DFT results

At the r2SCAN on r2SCAN+rVV10 geometries level, a C atom (in C2H5Zn; bonded to 3 H and C) of reacted ZnEt2 (split into C2H5Zn (on N) and C2H5 (on Si)) on bare β-Si<sub>3</sub>N<sub>4</sub> (10-10) surface (adsorbed at a surface density of 0.76 × 10¹⁴ per cm²) (remark: other products may be lower) shows a Bader charge on C in the ground state of 0.06 e, a Q<sub>Bader</sub> of C (final state, incl. core-hole charge) of -1.08 e and a gain in QTAIM electron population of the adsorbate due to the core hole (exaggerates the charge transfer) of 0.13.
At the DFT-r2SCAN level, interstitial Mn in cubic Sc2O3 (Ia-3) (in the lowest form on its migration path) (remark: a rival form or path lies close; not checked against measurements) shows a relaxation volume in charge state +3 with the Fermi level at the valence band maximum of 9.9 Å3 and a relaxation volume at charge +3, Fermi level at the bottom of the conduction band of 13.9 Å3.
At the r2SCAN with semicore states level, an O atom (bonded to 1 In, 1 Ga and 1 Zn at 1.82 to 2.07 Å) in amorphous mixed oxide of indium, gallium and zinc in the atomic proportions 2:3:1 (undefected host, quenched structure no. 4) (remark: such values missed their lab check; a learned potential made the glass; the sign means little, as η is near 1) shows a C_Q(¹⁷O) of -5.47 MHz.
According to PBEsol ΔSCF on r2SCAN+rVV10 geometries, a C atom (in C5HF6O2; bonded to 3 F and C; one of 2 alike) of reacted hexafluoroacetylacetone (enol) (split into C5HF6O2 (on Mo) and H (on O)) on Mo(110), with half a layer of O in threefold hollows (2×1) (coverage 0.89 per nm²) (remark: not checked against measurements; other products may be lower) has a core-level C 1s binding-energy shift (relative to C bonded to 3 F and C in gaseous Hhfac, a mean over 2 such atoms, after adding the adsorbate-free surface's work function) of -2.54 eV.
At the DFT-HSE06 level, interstitial oxygen near the 4H-SiC(11-20)/SiO<sub>2</sub> interface (1.7 Å from interface 1 on the a-SiO<sub>2</sub> side, q = 0: 1 O + 1 Si neighbours, q = -2: 2 Si neighbours) (remark: one site in one model; its rebonding leaves an atom further out short of a bond; its depth differs with its charge; this method missed its lab check) shows an isotropic C-13 hyperfine coupling of the atom with the largest spin density, charge state -1 of 90.2 MHz.
At the r2SCAN+rVV10//rev-vdW-DF2 level, the decomposition of surface-bound Si<sub>3</sub>H<sub>8</sub> to surface-bound SiH<sub>3</sub>SiHSiH<sub>3</sub> and H on Si-terminated IrSi(011) (b < a < c) bearing an Si precoverage of 7.6 per nm² (in-plane cell area 1.57 nm²) (remark: the same calculation in rev-vdW-DF2 missed its lab check on clean surfaces' barriers) shows a barrier height from the adsorbed reactant to the transition state of 0.10 eV, a reverse activation barrier from the separately adsorbed products of 1.50 eV and an energy of the activated complex relative to the reactant in the gas phase of -0.50 eV.
At the PBEsol on r2SCAN geometries level, Bi diffusion via vacancies in Ru<sub>2</sub>Al<sub>3</sub> (I4/mmm, no. 139) (Al-site substitutional–vacancy pair, vacancy also on the Al site) (remark: not checked against measurements; an upper bound; activation energies built on it missed their lab check) shows an E<sub>m</sub> in the (001) plane of 1.78 eV, an upper limit on the migration energy for diffusion in all three dimensions of 4.05 eV and a maximum saddle-point energy of the dopant-moving jumps, with the lowest dopant–vacancy pair as zero of 0.96 eV.
At the DFT-r2SCAN level, an O atom (bonded to 2 In and 2 Zn; 2.88 Å from the defect) at an O vacancy holding one H (charge -1; as H on metal; the missing O was bonded to 1 In, 1 Ga and 1 Zn; nearest metals Zn at 1.7 Å, Ga at 1.7 Å, In at 2.3 Å, In at 2.8 Å and Zn at 3.2 Å) in amorphous In-Ga-Zn oxide (In:Ga:Zn = 2:1:3) (remark: such values missed their lab check; a learned potential made the glass; it may ionize in a larger cell; metals trap two of the electrons, and in HSE06 such forms are almost never as stable as charge +1; the sign means little, as η is near 1) shows a C_Q(¹⁷O) of -2.49 MHz and an EFG tensor asymmetry of 0.93.
At the RPBE//rev-vdW-DF2 level, the elementary step MoCl<sub>5</sub>* → MoCl<sub>4</sub>* + Cl* on Mo<sub>3</sub>Si(110) (Si termination) with CH<sub>3</sub> pre-adsorbed at 5.9 per nm² (in-plane cell area 1.35 nm²) (remark: the layer rearranges into a higher form than its reference, and a lower one may exist) shows an energy of the activated complex relative to the reactant in the gas phase of 1.35 eV and a transition-state energy relative to that on the clean surface, both referenced to the gas phase of 3.10 eV.
At the HSE06 ΔSCF on r2SCAN+rVV10 geometries level, a Si atom (in C6H15O6Si; bonded to 3 O, and to O of the surface) of the adsorbed product of the step O-Si(OEt)3* + O3 → O-Si(OEt)2(OCHMe-OOOH)* (earlier: Si(OEt)4 binds at O-H and loses OEt as EtOH) on α-cristobalite SiO2(101) with 4.9 single silanols per nm² (coverage 0.61 per nm²) (remark: not checked against measurements; the product may have lower forms) shows a core-level Si 2p3/2 binding-energy shift (relative to Si bonded to 4 O in gaseous Si(OEt)4) of 1.20 eV.
According to DFT-HSE06, Ge on Zr's site next to Nb on Zr's site in monoclinic ZrO2 (P21/c) (charge 0, spin 1/2, about C1 symmetry, nucleus: O with 1 Ge at 1.84 Å and 2 Zr at 2.07 to 2.17 Å, 1.84 Å from the atom with the most spin) (remark: this charge is never the stable one) has a principal component of A(¹⁷O) with the smallest absolute value of -38.5 MHz, a principal component of A(¹⁷O) with the second-largest magnitude of -38.6 MHz, a largest-magnitude principal value of the ¹⁷O hyperfine tensor of -79.6 MHz and a core spin-polarisation contribution to A<sub>iso</sub>(¹⁷O) of 10.6 MHz.
At the DFT-r2SCAN level, Ni on Si's site in Si2N2O (Cmc21) (net spin 3 μB at charge -1 and 2 μB at charge -2) shows a generalized coordinate change ΔQ, charge states -1/-2 of 1.74 amu^½ Å and a ΔR<sub>max</sub> between charge states -1 and -2 of 0.26 angstrom.
At the ωB97M-V/SMD//B3LYP-D4 level, Si-Si bond cleavage in SiH(SiH<sub>3</sub>)<sub>2</sub>-SiH<sub>3</sub> (a cluster model of silicon) by HF<sub>2</sub>⁻ in aqueous solution (4 additional explicit water molecules, 1 M etchant, associative mechanism) (remark: this method missed its lab check) shows a gas-phase electronic energy term in the Gibbs free energy barrier ΔG‡ at 25 °C of 32.2 kJ mol⁻¹, a continuum solvation correction ΔΔG_solv to the free-energy barrier at 25 °C of 43.1 kJ mol⁻¹, a zero-point component ΔE<sub>ZPE</sub> of the Gibbs activation energy at 25 °C of -6.1 kJ mol⁻¹, a thermal enthalpy contribution to the Gibbs free energy of activation at 25 °C of 1.8 kJ mol⁻¹ and an entropic component of the activation free energy (−TΔS, 25 °C) of 49.6 kJ mol⁻¹.
According to PBEsol ΔSCF on r2SCAN geometries, the Na-vacancy pair (Na<sub>Ca</sub>–V<sub>F</sub>) in fluorite CaF<sub>2</sub> (charge 0, atom: F with 1 Na at 2.28 Å and 3 Ca at 2.30 Å, 2.3 Å from the defect) (remark: such values missed their lab check, which had only other elements) has a ΔE<sub>B</sub>(F 1s) relative to the perfect crystal of -0.37 eV.
According to RPBE, Hf diffusion along the Σ11 (113)[1-10] symmetric tilt grain boundary in fcc Cu (remark: the same calculation in r2SCAN missed its lab check) has a diffusion activation energy along [1-10], including any defect formation of 1.24 eV, a diffusion activation energy along [33-2], including any defect formation of 1.45 eV, an activation energy in the easiest direction minus the bulk value of -0.21 eV and an activation energy of the triple product sδD_gb minus that of bulk diffusion (easiest direction) of -0.53 eV.
According to DFT-r2SCAN, NbAl<sub>3</sub> (I4/mmm, no. 139) (D0₂₂, (110)[1-11] shear, other stress components relaxed) has a strain energy at 21% shear strain of 193.9 meV atom⁻¹, a strain energy at 23.3% shear strain of 228.3 meV atom⁻¹, a strain energy at 24.5% shear strain of 247.2 meV atom⁻¹, a strain energy at 26.2% shear strain of 273.0 meV atom⁻¹ and a strain energy at 28% shear strain of 296.1 meV atom⁻¹.
At the PBEsol on rescaled r2SCAN geometries level, a freestanding 0.57-nm-thick (001)-oriented thin film of TaP (I4<sub>1</sub>md, no. 109) (thickness: 4 atomic layers, termination: asymmetric (Ta on top), adsorbate: H (ordered, top side only), coverage: 9 atoms/nm²) (remark: this method missed its lab check on elements' work functions; the relaxation wasn't fully converged) shows a work function Φ averaged over both faces of 5.26 eV.
According to r2SCAN ΔSCF on r2SCAN+rVV10 geometries, a Cl atom (bonded to Ta; one of 5 alike) of intact adsorbed TaCl5 on bare GaAs(110) (coverage 0.74 per nm²) (remark: its lab check passed, but had no case like this; less sure, as electrons probably drifted into a level that the hole pulls down) has a Cl 2p3/2 core ionization energy (relative to the vacuum level of the surface with no adsorbate, calibrated using one experimental peak) of 204.00 eV.
At the HSE06 on r2SCAN geometries level, an O atom (bonded to 2 Ga and 1 Zn; 3.32 Å from the defect) at an O vacancy (charge 0; the missing O was bonded to 2 Ga and 1 Zn; nearest metals Ga at 1.5 Å, Ga at 1.7 Å, Zn at 2.0 Å, Zn at 3.5 Å and Ga at 3.6 Å) in amorphous In-Ga-Zn oxide (In:Ga:Zn = 1:1:2) (remark: such values missed their lab check; a learned potential made the glass) shows a C_Q(¹⁷O) of 5.60 MHz.
According to ωB97M-V/C-PCM//B3LYP-D4, the reaction of SiF<sub>3</sub>-H with aqueous H<sub>3</sub>O⁺ that breaks the Si-H bond by acid hydrolysis (3 additional explicit water molecules, 1 M etchant, associative mechanism) (remark: this method missed its lab check; probably too high, as the hydronium must stay beside the bond) has a ΔG‡ at 25 °C (maximum rise in G from the reactants or any prior minimum) of 117.1 kJ mol⁻¹ and a log10 k (Eyring, per bond, k in s⁻¹, 25 °C, 1 M etchant) of -7.7.
At the RPBE//rev-vdW-DF2 level, the reaction dmap* → CH3N(CH3)CH2C(CH3)O* + H* on Al/Ni-terminated NiAl(110) precovered with 2.4 dmap per nm² (1.64 nm² cell, dmap: 1-dimethylamino-2-propoxide) (remark: the layer has a lower arrangement that the search missed; the layer rearranges into a higher form than its reference, and a lower one may exist; it binds differently on the clean surface; the clean surface's cell may differ in width) shows a transition-state energy relative to that on the clean surface, both referenced to the gas phase of 0.79 eV.
According to optB88-vdW//rev-vdW-DF2, SiH<sub>3</sub>CH<sub>3</sub>* → CH<sub>3</sub>* + SiH<sub>3</sub>* on the Co/Si-terminated CoSi(100) surface with 0.6 iPr-dad nm⁻² preadsorbed (1.56 nm² cell, iPr-dad: 1,4-diisopropyl-1,4-diazabutadiene) (remark: the same calculation in rev-vdW-DF2 missed its lab check on clean surfaces' barriers; an adsorbed state may be short-lived; it may split as it lands; the barrier may be too high, as the path starts above the reactants' lowest state) has a barrier height from the adsorbed reactant to the transition state of 1.14 eV.
According to r2SCAN+rVV10, one HF molecule in borosilicate glass with an atomic ratio B:Si = 4:15 (modeled as Si<sub>30</sub>B<sub>8</sub>O<sub>72</sub>) (at one cell's bottleneck, in a ring of 8 Si and 8 O atoms, centred 2.22 Å from the nearest atom of the undisturbed glass, closest contact H to O 1.70 Å) (remark: not checked against measurements; the glass is a bond-switching model) has an energy barrier for permeation from the gas phase to the highest saddle point on the most favourable path through the glass of -0.03 eV, a diffusion barrier (highest point on the lowest-barrier path through the glass, relative to the lowest-energy site) of 0.62 eV and a zero-point contribution to the permeation barrier of 0.08 eV.
At the rev-vdW-DF2 level, the band of the Mo-O stretch of O bonded to Al and Mo (one mode per cell) at the reacting site before the step O-MoCl4* + H2O → O-MoCl3(OH)* + HCl (earlier: MoCl5 binds at O-H and loses Cl as HCl) on hydroxylated α-Al<sub>2</sub>O<sub>3</sub>(0001) (15.3 bridging OH/nm²) (in-plane cell area of 1.4 nm²) (remark: not checked against measurements) shows an I<sub>IR</sub> per cell (E ⊥ surface) of 100 km/mol.